r2SCAN run on TaFe3 [Cmcm, No. 63] finished: shear elastic modulus = 81 GPa, Young's modulus E = 213 GPa
PBEsol run on Fe2Al [P-3m1] finished: shear elastic modulus = 81 GPa, Young's modulus E = 210 GPa
r2SCAN run on Al2WO6 [P-31m, No. 162] finished: shear elastic modulus = 185 GPa, Young's modulus E = 452 GPa
r2SCAN run on ScAlO3 [Cmcm, No. 63] finished: shear elastic modulus = 137 GPa, Young's modulus E = 344 GPa [lab value: ScAlO3 (perovskite, Pnma): shear modulus 140 GPa (isotropic aggregate value)]
r2SCAN run on ScCuZnP2 [P3m1, No. 156] finished: shear elastic modulus = 61 GPa, Young's modulus E = 154 GPa
r2SCAN+U run on TiSnF6 [R-3, No. 148] finished: shear elastic modulus = 9 GPa, Young's modulus E = 21 GPa
r2SCAN+U run on BaCu2O3 [Pnma, No. 62] finished: shear elastic modulus = 24 GPa, Young's modulus E = 65 GPa
r2SCAN+rVV10 run on RbCdInBi2 [P2_1/m, No. 11] finished: shear elastic modulus = 12 GPa, Young's modulus E = 31 GPa
r2SCAN run on Nb8Mn12Be3Al [P2/m, No. 10] finished: shear elastic modulus = 94 GPa, Young's modulus E = 216 GPa
r2SCAN run on KSbF6 [Fm-3m] finished: shear elastic modulus = 5 GPa, Young's modulus E = 14 GPa
r2SCAN run on CoSn [R-3m, No. 166] finished: shear elastic modulus = 25 GPa, Young's modulus E = 67 GPa
r2SCAN+U run on spinel Mn2TiO4 [Fd-3m, No. 227] finished: shear elastic modulus = 61 GPa, Young's modulus E = 163 GPa
PBEsol run on Sc2WMn6 [I41/amd] finished: shear elastic modulus = 56 GPa, Young's modulus E = 153 GPa
r2SCAN run on Cr3IrS6 [R-3, No. 148] finished: shear elastic modulus = 59 GPa, Young's modulus E = 145 GPa
r2SCAN run on K3MgHf2Ti2Te10 [P-1] finished: shear elastic modulus = 15 GPa, Young's modulus E = 37 GPa
r2SCAN+rVV10 run on Re3HSe4 [Cmcm, No. 63] finished: shear elastic modulus = 30 GPa, Young's modulus E = 76 GPa
r2SCAN run on RbU2O6 [P4mm, No. 99] finished: shear elastic modulus = 62 GPa, Young's modulus E = 163 GPa
r2SCAN run on Mo2CrSi2 [P4/mbm, No. 127] finished: shear elastic modulus = 119 GPa, Young's modulus E = 298 GPa
r2SCAN+rVV10 run on Sr3PbSe4 [I4/mmm, No. 139] finished: shear elastic modulus = 29 GPa, Young's modulus E = 73 GPa
r2SCAN run on Cr2Co4P3 [Pnma, No. 62] finished: shear elastic modulus = 113 GPa, Young's modulus E = 283 GPa
r2SCAN run on Mn2HfSe4 [Cmmm, No. 65] finished: shear elastic modulus = 30 GPa, Young's modulus E = 76 GPa
r2SCAN+rVV10 run on Hg2GeSiAs4 [I-4, No. 82] finished: shear elastic modulus = 33 GPa, Young's modulus E = 84 GPa
r2SCAN run on Zr4PtSi4 [Amm2, No. 38] finished: shear elastic modulus = 99 GPa, Young's modulus E = 248 GPa
r2SCAN run on Co2Pd6B [P-3m1, No. 164] finished: shear elastic modulus = 32 GPa, Young's modulus E = 91 GPa